Computed values

Formula & Symmetry & Method & Result \\
\hline
PdIn3Sn & C2/m, monoclinic & r2SCAN meta-GGA & lightness (L*) 90; CIELAB a* -1; CIE b* 1; C* (CIELAB color) 1 \\
Rb3UNp2S6 & C2/m, monoclinic & r2SCAN+rVV10 & average Bader volume of Rb 27.7 Å^3; average Bader volume of U 21.6 Å^3; average Bader volume of Np 21.5 Å^3; average Bader volume of S 32.5 Å^3 \\
Y2PdGa2 & C2/m, monoclinic & r2SCAN meta-GGA & incompressibility 87 GPa \\
Sc2Ni4ZnGa3 & P-4m2, tetragonal & r2SCAN meta-GGA & EFG tensor eigenvalue Vzz for Sc 2.92 ×10²¹ V/m²; Sc quadrupolar asymmetry parameter ηQ 0.14; abs(CQ) for Sc 15.5 MHz; highest NQR transition frequency for Sc 3.32 MHz; EFG tensor eigenvalue Vzz for Zn -4.46 ×10²¹ V/m²; Zn quadrupolar asymmetry parameter ηQ 0.00 \\